Compound; Symmetry; System; Functional; Remark; Electron work function [eV]
BaPdInSn2; -; (100) film, about 10 Å thick (on the ordered crystal's own axes), with Al for the outermost In; PBEsol; -; 3.65
RuRh2Pd; P4/mmm; (110) face, 5.7 Å film; optB88-vdW; -; 5.01
Ba2Au2Sn; Immm; (100) face, 9.5 Å film; PBEsol; -; 2.87
TiIr2Ga; I4/mmm; (100) face, 4.1 Å film; r²SCAN; -; 4.21
SrLaCu2Sb2; P-3m1; (11-20) face, 4.4 Å film; SG4; -; 3.07
SrCo2GeN; Cmcm; (100) surface, 5.8 Å film; r²SCAN; -; 3.69
WPt5; Cmmm; (100) face, 5.8 Å film; r²SCAN; -; 5.34
YAuSi; Pnma; (001) surface, 7.7 Å film; HSE06; -; 2.97
Mo2GaC; -; (10-10) film, about 8 Å thick, with Sn for the outermost Ga; HSE06; -; 4.30
MnCoZn2; I4/mmm; (100) surface, 3.6 Å film; SOGGA; -; 4.11
V2CS2; P-3m1; isolated sheet, 2 layers; r²SCAN; -; 5.60
Zr4AuAg; P4/mmm; (110) face, 4.6 Å film; r2SCAN+D3(BJ); -; 4.00
Mg4ZnSn3; P4/mmm; (110) face, 11.3 Å film; HSE06; -; 3.92
Zr3CoGe2; Pnma; (001) face, 10.4 Å film; r²SCAN; -; 4.06
Pt2CuIn4; R-3m; (11-20) face, 4.3 Å film; PBEsol; -; 4.26
MgNi2Sb; Fm-3m; (110) face, 8.6 Å film; LDA; -; 4.15
molybdenum dioxide (MoO2); -; (110)-oriented film, about 10 Å thick, with Se for the outermost O; HISS; -; 4.96
Ni2AgIn2; P-3m1; (0001) face, 10.4 Å film; r2SCAN+rVV10; -; 4.35
BaSrIn; F-43m; (110) face, 8.6 Å film; HSE06; -; 2.63
Ba2PtPd; P21/m; (010) surface, 9.2 Å film; LAK; -; 2.84
BaMgAu2Zn2; P-3m1; (10-10) surface, 3.9 Å film; HISS; doubtful; 4.01
SrZnSb2; Pnma; (001) face, 11.0 Å film; HSE06; doubtful; 4.00
Pt3Cu7; C2/m; (010) face, 7.5 Å film; HSE06; -; 4.88
TaOsSb; F-43m; (110) surface, 13.1 Å film; r2SCAN+SOC; doubtful; 4.26